Computed values

MgZnO2 (Pmc2₁) with 3.12% Ce on the Zn site, 6.6×10²⁰ Ce atoms/cm³, atomically ordered alloy, neutral dopants on a regular lattice, r2SCAN cell of the dopant-free crystal, SOC off by LAK on r²SCAN geometries (remark: not checked against measurements) -> mean energy of the lowest majority-spin Ce f level in the conduction band (above the valence band edge) 3.06 eV, bottom of the lowest majority-spin Ce f level in the conduction band (above the valence band edge) 3.05 eV, top of the lowest majority-spin Ce f level in the conduction band (above the valence band edge) 3.06 eV, filling of the lowest majority-spin Ce f level in the conduction band 100 %, share on Ce of the lowest majority-spin Ce f level in the conduction band 99 %
β-Si3N4 in P63/m, Ir on Si's site, charge -2, spin 1/2, about C1 symmetry, nucleus: Si with 4 N at 1.63 to 1.77 Å, 3.04 Å from the atom with the most spin by r²SCAN on HSE06 geometries (remark: the ground state is unsure; the isotropic part lacks core polarization) -> ²⁹Si isotropic hf coupling (Axx + Ayy + Azz)/3 -13.5 MHz, anisotropic HF interaction constant b for ²⁹Si (defined by A∥ = a + 2b) -1.04 MHz
amorphous In-Ga-Zn-O (In:Ga:Zn = 4:1:1), O atom (bonded to 4 In at 2.23 to 2.31 Å), sample 7, generated by quenching, no defect introduced by r²SCAN (remark: such values missed their lab check; a learned potential made the glass) -> oxygen-17 quadrupolar coupling C_Q -1.97 MHz, ηQ 0.59
rutile GeO2 in P42/mnm, interstitial H, charge +1 by r²SCAN -> shortest H–O interatomic distance 0.99 Å, spring constant for stretching between hydrogen and the closest oxygen atom 36.7 eV/Å², distance between H and its 2nd closest neighboring O atom 1.92 Å, bond-stretching force constant between hydrogen and its 2nd closest oxygen atom -2.0 eV/Å², d(H–O) for the 3rd–4th nearest O atoms 2.14 Å, H–O bond-stretching force constant k (3rd–4th closest O atoms) -0.4 eV/Å²